According to r²SCAN, the Fe_{Ga}–B_{Ga} complex in gallium nitride (net spin 4 μB at charge +1 and 5 μB at charge 0) (remark: may be a broken-symmetry spin state; this method missed its lab check) has a transition level above valence band (+1/0) of 0.06 eV and a transition level below conduction band (+1/0) of 2.30 eV.

At the rev-vdW-DF2//r2SCAN+rVV10 level, the reaction H2(g) + CH3* → H* + CH4(g) (exchange with a surface group; the molecule's H atom bonds to the surface group's C atom, and the rest of the molecule stays on the surface) at a surface Ga atom on otherwise clean GaAs(001)-c(4×4)α (a neighbouring As bears H, the dimer is the middle one of its block, 1.28 nm² cell) (remark: not checked against measurements) shows an activation barrier (from the adsorbed state) of 1.66 eV, a transition-state energy (relative to the separated reactants) of 1.61 eV, a reverse barrier (from the adsorbed products) of 1.22 eV and an overall barrier (largest rise from any state to a later one, desorption included) of 1.66 eV.